[MACE-MPA-0 (machine-learned potential)] In2AlGaO6 (R3): average volume per atom = 11.2 Å^3/atom
[DFT-PBEsol] TiGe3N4O2 (P1): ΔH_mix relative to Ti2N2O (Cmc21) and Ge2N2O (Cmc21) = 26.63 meV per atom